Co2B [I4/mcm] was studied in RPBE, where its energy of formation equals -0.22 eV/atom.